First-principles data

Q: What does r²SCAN with HSE06 band edges give for F on O's site in Ta9VO25 [I-4] (site 8g at 0.18 0.78 0.01) (remark: further charges may be stable)?
A: The zero phonon line (hole capture at charge 0) is 3.23 eV, the relaxation energy (hole capture at charge 0) is 0.92 eV, the mean phonon energy (hole capture at charge 0) is 94 meV, the lower bound on the Huang Rhys factor (hole capture at charge 0) is 9.7, the classical barrier to nonradiative capture (hole capture at charge 0) is 1.46 eV and the emission peak if radiative (hole capture at charge 0) is 2.31 eV.